According to HSE06, PbGe3Sn8S8Te2Se2 (Cm) (remark: doubtful: it includes the strain energy of another functional's geometry) has an energy of mixing from Pb2Sn4S4TeSe and Ge2Sn4S4TeSe in the Cm structure of 0.869 meV/atom.